First-principles data

crystal, symmetry, theory, result
Al3BN4, Cm, r²SCAN, mean Bader basin volume (Al) 3.6 Å³; mean Bader basin volume (B) 2.3 Å³; mean Bader basin volume (N) 15.3 Å³
orthorhombic HfMnSi2, Pbam, r²SCAN, mean Bader basin volume (Hf) 13.3 Å³; mean Bader basin volume (Mn) 11.6 Å³; mean Bader basin volume (Si) 16.3 Å³
rhombohedral Ca3Zn8In, R3m, r²SCAN, mean Bader basin volume (Ca) 14.1 Å³; mean Bader basin volume (Zn) 20.0 Å³; mean Bader basin volume (In) 25.9 Å³
rhombohedral Zr2AgZn16, R3m, r²SCAN, mean Bader basin volume (Zr) 16.7 Å³; mean Bader basin volume (Ag) 18.3 Å³; mean Bader basin volume (Zn) 14.4 Å³
orthorhombic Y2Fe3Al9, Cmcm, r²SCAN, mean Bader basin volume (Y) 15.5 Å³; mean Bader basin volume (Fe) 24.4 Å³; mean Bader basin volume (Al) 13.7 Å³
MoAlB MAB phase, Cmcm, r²SCAN, mean Bader basin volume (Mo) 16.7 Å³; mean Bader basin volume (Al) 8.9 Å³; mean Bader basin volume (B) 9.0 Å³
tetragonal Ti2Co5SiB2, P4/mbm, r²SCAN, mean Bader basin volume (Ti) 9.0 Å³; mean Bader basin volume (Co) 11.4 Å³; mean Bader basin volume (Si) 11.6 Å³; mean Bader basin volume (B) 7.8 Å³
TiCoAl, Pnma, r²SCAN, mean Bader basin volume (Ti) 10.5 Å³; mean Bader basin volume (Co) 22.6 Å³; mean Bader basin volume (Al) 8.1 Å³
tetragonal Sc2HfGe2, P4/mbm, r²SCAN, mean Bader basin volume (Sc) 11.8 Å³; mean Bader basin volume (Hf) 21.7 Å³; mean Bader basin volume (Ge) 26.5 Å³
cubic Sr3ZnO, Pm-3m, r2SCAN+rVV10, mean Bader basin volume (Sr) 22.2 Å³; mean Bader basin volume (Zn) 51.8 Å³; mean Bader basin volume (O) 17.0 Å³
tetragonal TlBr2, I41/a, r2SCAN+rVV10, mean Bader basin volume (Tl) 26.6 Å³; mean Bader basin volume (Br) 38.3 Å³
Ti5NbIr6, Immm, r²SCAN, mean Bader basin volume (Ti) 8.8 Å³; mean Bader basin volume (Nb) 13.7 Å³; mean Bader basin volume (Ir) 20.4 Å³
orthorhombic La3Sn7, Cmmm, r²SCAN, mean Bader basin volume (La) 23.7 Å³; mean Bader basin volume (Sn) 31.1 Å³
monoclinic GeSeF, C2/m, r2SCAN+rVV10, mean Bader basin volume (Ge) 15.8 Å³; mean Bader basin volume (Se) 34.1 Å³; mean Bader basin volume (F) 18.1 Å³
Cs11LiMn4O16, I-42m, r2SCAN+U, mean Bader basin volume (Cs) 33.9 Å³; mean Bader basin volume (Li) 3.3 Å³; mean Bader basin volume (Mn) 7.7 Å³; mean Bader basin volume (O) 17.4 Å³
Ba3LaIrO6, R-3c, r²SCAN, mean Bader basin volume (Ba) 23.2 Å³; mean Bader basin volume (La) 19.1 Å³; mean Bader basin volume (Ir) 13.3 Å³; mean Bader basin volume (O) 13.8 Å³